When an In atom (bonded to 5 O at 2.07 to 2.22 Å) in reduced-density amorphous InGaZnO4 (ρ = 4.75 g cm⁻³) (sample 4, generated by quenching, no defect introduced) is calculated with r2SCAN (remark: such values missed their lab check, which had only other elements; a learned potential made the glass), the QCC C_Q for In-115 is 209 MHz and the quadrupolar asymmetry is 0.81.